Computed values

Task: estimate the r2SCAN result for an O atom (bonded to 3 In and 1 Ga; to 2 In and 1 Ga without the defect; 2.42 Å from the defect) at interstitial H (charge -1; as a hydroxyl; nearest metals Ga at 2.3 Å, Ga at 2.5 Å, In at 2.5 Å, Ga at 2.9 Å and In at 3.0 Å) in amorphous oxide of In and Ga in the atomic ratio 1:2 (remark: not checked against measurements; a learned potential made the glass; metals trap two of the electrons, and in HSE06 such forms are almost never as stable as charge +1; includes a lasting rearrangement of the glass; without the cell's charged background, about 0.2 eV higher per unit of positive charge; with the core hole its sign may differ).
Answer: initial-state contribution to the O 1s binding energy shift from the average over O atoms in the defect-free film 0.07 eV and initial-state O 1s core-level binding energy shift relative to the same atom in the defect-free structure 0.36 eV

Task: estimate the r2SCAN result for an O atom (bonded to 1 In and 2 Ga; 3.06 Å from the defect) at interstitial H (charge -1; as H on metal; nearest metals Ga at 1.5 Å, Ga at 2.6 Å, Ga at 2.8 Å, Ga at 3.4 Å and Zn at 3.4 Å) in a-InGaZnO (In:Ga:Zn = 1:2:1) (remark: not checked against measurements; a learned potential made the glass; usually not the lowest form at this charge; includes a lasting rearrangement of the glass; without the cell's charged background, about 0.2 eV higher per unit of positive charge; with the core hole its sign may differ).
Answer: initial-state contribution to the O 1s binding energy shift from the average over O atoms in the defect-free film 0.17 eV and initial-state O 1s core-level binding energy shift relative to the same atom in the defect-free structure 0.24 eV

Q: What does r2SCAN give for an O atom (neighbours Ga at 1.87 Å (which has 4 O), In at 2.11 Å (5 O), In at 2.22 Å (5 O); 2.62 Å from the defect) at an O vacancy holding one H (charge +1; as H on metal; the missing O was bonded to 1 In and 2 Ga; nearest metals Ga at 1.8 Å, Ga at 1.9 Å, In at 2.4 Å, Ga at 3.2 Å and Ga at 3.5 Å) in amorphous In-Ga-Zn oxide (In:Ga:Zn = 1:4:1) (remark: not checked against measurements; a learned potential made the glass; without the cell's charged background, about 0.2 eV higher per unit of positive charge; with the core hole its sign may differ)?
A: The initial-state contribution to the O 1s binding energy shift from the average over O atoms in the defect-free film is 0.40 eV and the initial-state O 1s core-level binding energy shift relative to the same atom in the defect-free structure is 0.45 eV.

Task: estimate the r2SCAN result for an O atom (bonded to 3 In and 1 Zn; 2.98 Å from the defect) at an O vacancy with one H 2.9 Å away (charge -1; as H on metal; the missing O was bonded to 3 In; the metals nearest to the vacant site are In at 1.9 Å, In at 1.9 Å, In at 2.0 Å, Zn at 2.9 Å and Ga at 3.5 Å) in amorphous InGaZnO4 (cooled at 3 K/ps) (remark: not checked against measurements; a learned potential made the glass; metals trap two of the electrons, and in HSE06 such forms are almost never as stable as charge +1; includes a lasting rearrangement of the glass; without the cell's charged background, about 0.2 eV higher per unit of positive charge; with the core hole its sign may differ).
Answer: initial-state contribution to the O 1s binding energy shift from the average over O atoms in the defect-free film 0.29 eV and initial-state O 1s core-level binding energy shift relative to the same atom in the defect-free structure -0.26 eV

Q: What does r2SCAN give for an O atom (bonded to 4 In; to 5 In without the defect; 3.26 Å from the defect) at an O vacancy (charge 0; the missing O was bonded to 3 In and 2 Zn; nearest metals In at 1.5 Å, In at 2.3 Å, In at 2.4 Å, Zn at 2.4 Å and Zn at 2.5 Å) in a-InGaZnO (In:Ga:Zn = 4:1:1) (remark: not checked against measurements; a learned potential made the glass; with the core hole its sign may differ)?
A: The initial-state contribution to the O 1s binding energy shift from the average over O atoms in the defect-free film is -0.24 eV and the initial-state O 1s core-level binding energy shift relative to the same atom in the defect-free structure is -0.34 eV.

Q: What does r2SCAN give for an O atom (neighbours Ga at 1.87 Å (which has 5 O), Zn at 1.88 Å (4 O), Zn at 1.90 Å (5 O); 3.7 Å from the defect) at an O vacancy holding one H (charge +1; as H on metal; the missing O was bonded to 1 In and 3 Zn; nearest metals Zn at 1.9 Å, Zn at 2.3 Å, Zn at 2.5 Å, In at 2.8 Å and Zn at 3.8 Å) in a-InGaZnO (In:Ga:Zn = 2:1:2) (remark: not checked against measurements; a learned potential made the glass; without the cell's charged background, about 0.2 eV higher per unit of positive charge; with the core hole its sign may differ)?
A: The initial-state contribution to the O 1s binding energy shift from the average over O atoms in the defect-free film is -0.60 eV and the initial-state O 1s core-level binding energy shift relative to the same atom in the defect-free structure is -0.61 eV.

Task: estimate the r2SCAN result for an O atom (bonded to 1 In, 1 Ga and 1 Zn; 3.76 Å from the defect) at an O vacancy (charge +2; the missing O was bonded to 2 In, 1 Ga and 1 Zn; nearest metals In at 2.1 Å, Ga at 2.4 Å, In at 2.7 Å, Zn at 2.7 Å and In at 3.5 Å) in amorphous In-Ga-Zn oxide (In:Ga:Zn = 2:1:1) (remark: not checked against measurements; a learned potential made the glass; without the cell's charged background, about 0.2 eV higher per unit of positive charge; with the core hole its sign may differ).
Answer: initial-state contribution to the O 1s binding energy shift from the average over O atoms in the defect-free film -0.05 eV and initial-state O 1s core-level binding energy shift relative to the same atom in the defect-free structure -0.10 eV

Q: What does r2SCAN give for an O atom (bonded to 3 Ga; 2.89 Å from the defect) (the lower in shift of 2 such) at interstitial H (charge -1; as a hydroxyl; nearest metals Ga at 2.5 Å, Ga at 2.6 Å, Ga at 2.9 Å, Ga at 3.2 Å and Ga at 3.2 Å) in amorphous Ga2O3 (remark: not checked against measurements; a learned potential made the glass; it may ionize in a larger cell; metals trap two of the electrons; without the cell's charged background, about 0.2 eV higher per unit of positive charge; with the core hole its sign may differ)?
A: The initial-state contribution to the O 1s binding energy shift from the average over O atoms in the defect-free film is -0.58 eV and the initial-state O 1s core-level binding energy shift relative to the same atom in the defect-free structure is -0.95 eV.

Q: What does r2SCAN give for an O atom (bonded to 2 In and 2 Zn; 3.47 Å from the defect) at an O vacancy holding one H (charge -1; as H on metal; the missing O was bonded to 2 In and 2 Zn; nearest metals Zn at 1.7 Å, Zn at 2.0 Å, In at 2.3 Å, In at 2.4 Å and Ga at 3.5 Å) in amorphous In-Ga-Zn oxide (In:Ga:Zn = 5:1:3) (remark: not checked against measurements; a learned potential made the glass; it may ionize in a larger cell; metals trap two of the electrons, and in HSE06 such forms are almost never as stable as charge +1; without the cell's charged background, about 0.2 eV higher per unit of positive charge; with the core hole its sign may differ)?
A: The initial-state contribution to the O 1s binding energy shift from the average over O atoms in the defect-free film is -0.34 eV and the initial-state O 1s core-level binding energy shift relative to the same atom in the defect-free structure is -0.17 eV.

Q: What does r2SCAN give for an O atom (bonded to 2 In and 1 Ga; 3.05 Å from the defect) at an O vacancy (charge 0; the missing O was bonded to 2 Ga and 1 Zn; nearest metals Ga at 1.5 Å, Ga at 1.7 Å, Zn at 2.1 Å, Ga at 3.2 Å and In at 3.5 Å) in a-InGaZnO (In:Ga:Zn = 10:1:1) (remark: not checked against measurements; a learned potential made the glass; it may ionize in a larger cell; with the core hole its sign may differ)?
A: The initial-state contribution to the O 1s binding energy shift from the average over O atoms in the defect-free film is 0.30 eV and the initial-state O 1s core-level binding energy shift relative to the same atom in the defect-free structure is -0.07 eV.

Task: estimate the r2SCAN result for an O atom (bonded to 1 In and 2 Ga; 2.62 Å from the defect) at interstitial H (charge +1; as a hydroxyl; nearest metals Ga at 2.4 Å, Ga at 2.5 Å, In at 2.6 Å, In at 2.6 Å and In at 2.7 Å) in amorphous oxide of In and Ga in the atomic ratio 1:1 (remark: not checked against measurements; a learned potential made the glass; without the cell's charged background, about 0.2 eV higher per unit of positive charge; with the core hole its sign may differ).
Answer: initial-state contribution to the O 1s binding energy shift from the average over O atoms in the defect-free film 0.13 eV and initial-state O 1s core-level binding energy shift relative to the same atom in the defect-free structure 0.02 eV

Q: What does r2SCAN give for an O atom (bonded to 2 In and 2 Zn; 3.02 Å from the defect) at an O vacancy (charge +2; the missing O was bonded to 3 In; nearest metals In at 2.0 Å, In at 2.3 Å, Zn at 3.3 Å, In at 3.3 Å and In at 3.6 Å) in amorphous In-Zn oxide (In:Zn = 2:1) (remark: not checked against measurements; a learned potential made the glass; the structure isn't a minimum in HSE06; includes a lasting rearrangement of the glass; without the cell's charged background, about 0.2 eV higher per unit of positive charge; with the core hole its sign may differ)?
A: The initial-state contribution to the O 1s binding energy shift from the average over O atoms in the defect-free film is 0.17 eV and the initial-state O 1s core-level binding energy shift relative to the same atom in the defect-free structure is 0.00 eV.

Task: estimate the r2SCAN result for an O atom (bonded to 1 Ga and 3 Zn; 2.67 Å from the defect) at an O vacancy with one H 2.9 Å away (charge -1; as H on metal; the missing O was bonded to 1 Ga and 2 Zn; the metals nearest to the vacant site are Ga at 1.5 Å, Zn at 1.7 Å, Zn at 1.8 Å, Zn at 2.7 Å and Ga at 3.3 Å) in amorphous In-Ga-Zn oxide (In:Ga:Zn = 1:3:6) (remark: not checked against measurements; a learned potential made the glass; metals trap two of the electrons, and in HSE06 such forms are almost never as stable as charge +1; without the cell's charged background, about 0.2 eV higher per unit of positive charge; with the core hole its sign may differ).
Answer: initial-state contribution to the O 1s binding energy shift from the average over O atoms in the defect-free film -0.11 eV and initial-state O 1s core-level binding energy shift relative to the same atom in the defect-free structure -0.35 eV

Task: estimate the r2SCAN result for an O atom (bonded to 2 Ga and 1 Zn; 2.90 Å from the defect) at an O vacancy (charge 0; the missing O was bonded to 2 Ga and 1 Zn; nearest metals Ga at 1.5 Å, Ga at 1.5 Å, Zn at 2.0 Å, Ga at 2.9 Å and Zn at 3.5 Å) in a-InGaZnO (In:Ga:Zn = 1:3:2) (remark: not checked against measurements; a learned potential made the glass; with the core hole its sign may differ).
Answer: initial-state contribution to the O 1s binding energy shift from the average over O atoms in the defect-free film 0.08 eV and initial-state O 1s core-level binding energy shift relative to the same atom in the defect-free structure 0.12 eV

Task: estimate the r2SCAN result for an O atom (bonded to 1 Ga and 2 Zn; 3.19 Å from the defect) at an O vacancy (charge 0; the missing O was bonded to 3 Ga; nearest metals Ga at 1.3 Å, Ga at 1.8 Å, Ga at 2.9 Å, Zn at 3.4 Å and Ga at 3.5 Å) in amorphous oxide of Ga and Zn in the atomic ratio 2:1 (remark: not checked against measurements; a learned potential made the glass; includes a lasting rearrangement of the glass; with the core hole its sign may differ).
Answer: initial-state contribution to the O 1s binding energy shift from the average over O atoms in the defect-free film -0.56 eV and initial-state O 1s core-level binding energy shift relative to the same atom in the defect-free structure -0.07 eV

Task: estimate the r2SCAN result for an O atom (bonded to 1 In, 1 Ga and 1 Zn; 2.85 Å from the defect) at an O vacancy with one H 2.7 Å away (charge -1; as H on metal; the missing O was bonded to 2 In and 2 Zn; the metals nearest to the vacant site are In at 1.7 Å, Zn at 1.9 Å, In at 2.0 Å, Zn at 2.7 Å and Ga at 3.6 Å) in a-InGaZnO (In:Ga:Zn = 5:1:6) (remark: not checked against measurements; a learned potential made the glass; it may ionize in a larger cell; metals trap two of the electrons, and in HSE06 such forms are almost never as stable as charge +1; without the cell's charged background, about 0.2 eV higher per unit of positive charge; with the core hole its sign may differ).
Answer: initial-state contribution to the O 1s binding energy shift from the average over O atoms in the defect-free film 0.25 eV and initial-state O 1s core-level binding energy shift relative to the same atom in the defect-free structure -0.03 eV

Q: What does r2SCAN give for an O atom (bonded to 1 Ga and 2 Zn; 3.31 Å from the defect) at an O vacancy (charge 0; the missing O was bonded to 4 Zn; nearest metals Zn at 1.8 Å, Zn at 1.8 Å, Zn at 1.9 Å, Zn at 3.0 Å and Ga at 3.3 Å) in amorphous oxide of Ga and Zn in the atomic ratio 1:1 (remark: not checked against measurements; a learned potential made the glass; with the core hole its sign may differ)?
A: The initial-state contribution to the O 1s binding energy shift from the average over O atoms in the defect-free film is -0.25 eV and the initial-state O 1s core-level binding energy shift relative to the same atom in the defect-free structure is 0.08 eV.

Task: estimate the r2SCAN result for an O atom (bonded to 4 In; 3.39 Å from the defect) at an O vacancy holding one H (charge +1; as H on metal; the missing O was bonded to 4 In; nearest metals In at 2.0 Å, In at 2.3 Å, In at 2.5 Å, In at 2.9 Å and Zn at 3.4 Å) in amorphous oxide of In and Zn in the atomic ratio 5:1 (remark: not checked against measurements; a learned potential made the glass; without the cell's charged background, about 0.2 eV higher per unit of positive charge; with the core hole its sign may differ).
Answer: initial-state contribution to the O 1s binding energy shift from the average over O atoms in the defect-free film 0.12 eV and initial-state O 1s core-level binding energy shift relative to the same atom in the defect-free structure 0.09 eV

Q: What does r2SCAN give for an O atom (bonded to 1 In and 2 Ga; 3.04 Å from the defect) at two interstitial H from a split H2 (charge 0; as one H on metal and a hydroxyl; the metals nearest to either H are Zn at 1.6 Å, Zn at 1.9 Å, Ga at 2.3 Å, Zn at 2.5 Å and In at 2.7 Å) in amorphous In-Ga-Zn oxide (In:Ga:Zn = 3:1:2) (remark: not checked against measurements; a learned potential made the glass; includes a lasting rearrangement of the glass; with the core hole its sign may differ)?
A: The initial-state contribution to the O 1s binding energy shift from the average over O atoms in the defect-free film is 0.28 eV and the initial-state O 1s core-level binding energy shift relative to the same atom in the defect-free structure is 0.17 eV.

Task: estimate the r2SCAN result for an O atom (bonded to 4 Zn; 3.77 Å from the defect) at an O vacancy (charge 0; the missing O was bonded to 2 Ga and 1 Zn; nearest metals Ga at 1.6 Å, Ga at 1.8 Å, Zn at 2.5 Å, Zn at 3.0 Å and Zn at 3.4 Å) in amorphous oxide of Ga and Zn in the atomic ratio 1:5 (remark: not checked against measurements; a learned potential made the glass; with the core hole its sign may differ).
Answer: initial-state contribution to the O 1s binding energy shift from the average over O atoms in the defect-free film -0.19 eV and initial-state O 1s core-level binding energy shift relative to the same atom in the defect-free structure 0.00 eV

Q: What does r2SCAN give for an O atom (bonded to 3 In; 3.20 Å from the defect) at interstitial H (charge -1; as H on metal; nearest metals In at 1.8 Å, In at 2.0 Å, In at 3.0 Å, In at 3.4 Å and Ga at 3.5 Å) in amorphous oxide of In and Ga in the atomic ratio 2:1 (remark: not checked against measurements; a learned potential made the glass; usually not the lowest form at this charge; includes a lasting rearrangement of the glass; without the cell's charged background, about 0.2 eV higher per unit of positive charge; with the core hole its sign may differ)?
A: The initial-state contribution to the O 1s binding energy shift from the average over O atoms in the defect-free film is -0.29 eV and the initial-state O 1s core-level binding energy shift relative to the same atom in the defect-free structure is 0.00 eV.

Q: What does r2SCAN give for an O atom (bonded to 2 In and 2 Zn; 3.97 Å from the defect) at an O vacancy with one H 4.2 Å away (charge +1; as H on metal; the missing O was bonded to 3 In and 1 Zn; the metals nearest to the vacant site are In at 2.0 Å, In at 2.3 Å, In at 2.5 Å, Zn at 2.6 Å and Zn at 2.6 Å) in amorphous oxide of In and Zn in the atomic ratio 1:1 (remark: not checked against measurements; a learned potential made the glass; without the cell's charged background, about 0.2 eV higher per unit of positive charge; with the core hole its sign may differ)?
A: The initial-state contribution to the O 1s binding energy shift from the average over O atoms in the defect-free film is -0.47 eV and the initial-state O 1s core-level binding energy shift relative to the same atom in the defect-free structure is -0.01 eV.

Task: estimate the r2SCAN result for an O atom (bonded to 1 Ga and 3 Zn; 3.94 Å from the defect) at an O vacancy (charge 0; the missing O was bonded to 1 Ga and 3 Zn; nearest metals Zn at 1.7 Å, Zn at 1.8 Å, Zn at 1.9 Å, Ga at 3.0 Å and Zn at 3.2 Å) in amorphous oxide of Ga and Zn in the atomic ratio 1:2 (remark: not checked against measurements; a learned potential made the glass; includes a lasting rearrangement of the glass; with the core hole its sign may differ).
Answer: initial-state contribution to the O 1s binding energy shift from the average over O atoms in the defect-free film 0.08 eV and initial-state O 1s core-level binding energy shift relative to the same atom in the defect-free structure -0.19 eV

Task: estimate the r2SCAN result for an O atom (bonded to 3 In; 2.74 Å from the defect) at an O vacancy holding one H (charge +1; as H on metal; the missing O was bonded to 4 In; nearest metals In at 1.9 Å, In at 2.3 Å, In at 2.6 Å, In at 2.8 Å and In at 3.3 Å) in amorphous oxide of In and Ga in the atomic ratio 3:1 (remark: not checked against measurements; a learned potential made the glass; without the cell's charged background, about 0.2 eV higher per unit of positive charge; with the core hole its sign may differ).
Answer: initial-state contribution to the O 1s binding energy shift from the average over O atoms in the defect-free film -0.21 eV and initial-state O 1s core-level binding energy shift relative to the same atom in the defect-free structure 0.24 eV